First-principles data

| crystal | symmetry | system | theory | mean nearest-neighbour distance [angstrom] | film thickness (nucleus to nucleus) [angstrom] | min. internuclear distance [angstrom] |
|---|---|---|---|---|---|---|
| HgMg2S3(010) surface | Fdd2 | 6.1 Å thick film | HSE | 2.393 | 4.168 | 2.368 |
| VMnInF6(11-20) surface | P312 | 8.2 Å thick film | r²SCAN | 1.982 | 7.429 | 1.839 |